DFT results

Compound, System, Theory, Remark, Result
interstitial Ru in amorphous GeSe, mean over cells' lowest sites, HSE06 on r²SCAN geometries, not checked against measurements; a learned potential made the glass; charge or spin leaves the guest in some cells; an electronic state is unsure, E(+4/+3) - E_VBM 0.01 eV; E(+3/+2) - E_VBM 0.11 eV; E(0/-1) - E_VBM 0.95 eV
β-silicon nitride, "O_{i}-O_{i} complex, net spin 0 μB at charge -2 and 1 μB at charge -3, in a metastable form at charge -2", HSE06, one charge is never the lowest (negative U); the pair isn't bound at some charges, E(-2/-3) - E_VBM 3.39 eV; E_CBM - E(-2/-3) 2.38 eV